## InSbS2 [R3m]
optB88-vdW results
calculated band gap: 0.57 eV

## GeSeTe, 2D sheet, +1% in-plane biaxial strain
HSE06 results
calculated band gap: 0.00 eV

## SnCuO2 [Imma]
HSEsol results
remark: not the ground state
calculated band gap: 1.44 eV

## AgCN [R3m]
evGW0@r2SCAN results
calculated band gap: 6.12 eV